Calculated properties

Within DFT (LDA), the vanadium molybdenum tantalum sulfide VMo2TaS8 in Pmm2 (+4.5% shear strain between [010] and [100]) is found to have a computed E_g of 0.0 eV. PtAg intermetallic in R-3m (on the lattice of PtPd) was studied in hybrid DFT (HSE06) (remark: without LO-TO splitting), where its highest Γ-point phonon frequency equals 228 cm-1. chalcopyrite CuInSe2 was studied in MS2 (remark: doubtful: it includes the strain energy of another functional's geometry), where its formation energy from the elements equals -0.4 eV/atom. Experiment gives it a formation enthalpy of -200 kJ/mol. LaMg3 intermetallic in P63/mmc was studied in mBEEF (remark: doubtful: it includes the strain energy of another functional's geometry), where its formation energy from the elements equals -0.1 eV/atom. Experimentally, LaMg3 (DO3, Fm-3m) has a formation enthalpy of -51.7 kJ/mol.